| crystal | symmetry | method | density of states within about 0.4 eV of the Fermi energy [states/eV per atom] |
|---|---|---|---|
| Ga2Sc2La | I4/mmm | r²SCAN+SOC | 0.877 |